First-principles data

Formula, Space group, Functional, Result
PdTeI4, P21/c, optB86b-vdW, mass density 5.73 g cm⁻³; E_hull (compound itself excluded from the hull) 89 meV/atom
CoBaN, Pnma, r2SCAN meta-GGA, mass density 5.60 g cm⁻³; E_hull (compound itself excluded from the hull) -55 meV/atom; atomisation energy per atom 4.38 eV per atom; density of states at the Fermi level 0.28 per eV per atom